DFT results

Bi4SeS (Pc); rVV10 (remark: doubtful: it includes the strain energy of another functional's geometry); formation enthalpy -0.1 eV per atom
Lu4NiGa12 (Im-3m); DFT (PBE); formation enthalpy -0.5 eV per atom
C5Ge3Pb4Zr4 (P3m1, no. 156); vdW-DF-C09 (remark: doubtful: it includes the strain energy of another functional's geometry); formation enthalpy 0.6 eV per atom
Al3Cu (P63/mmc, no. 194); PET-OMat-S (machine-learned potential); formation enthalpy 0.0 eV per atom
Si4Ta2TiW (Pmm2, no. 25); PET-OMAD-S (machine-learned potential); formation enthalpy -0.4 eV per atom
PtSe4W (P3m1, no. 156); SevenNet-0 (machine-learned potential) (remark: doubtful: it includes the strain energy of another functional's geometry); formation enthalpy -0.4 eV per atom
AlGa3Sb3As (Cm); DFT (PBE); formation enthalpy -0.2 eV per atom
Sm2MnPd2Sb4 (I4/mmm); DFT (PBE); formation enthalpy -0.7 eV per atom
SrZn5 (P6/mmm, no. 191); MACE-MPA-0 (machine-learned potential); formation enthalpy -0.2 eV per atom
Ba3O8SrTi2 (Amm2, no. 38); rSCAN (remark: doubtful: it includes the strain energy of another functional's geometry); formation enthalpy -3.2 eV per atom
Y2TiAlO6 (P4/mmm); SevenNet-l3i5 (machine-learned potential); formation enthalpy -3.1 eV per atom
Al2Ge2Se5 (P-3m1, no. 164); DFT-LDA (remark: doubtful: it includes the strain energy of another functional's geometry); formation enthalpy -0.5 eV per atom